DFT results

Calculations on YMg2Pd9 [P4/mmm] with DFT-r2SCAN yield a formation energy of -0.59 eV per atom.